Computed values

We ran RPBE//rev-vdW-DF2 on the surface reaction CHCC_ads → CH_ads + C2_ads on tetragonal MoSi₂(112), Si termination (remark: not checked against measurements; the surface itself rearranges) and found that its surface reaction energy ΔE, each adsorbate in its own cell is 0.96 eV.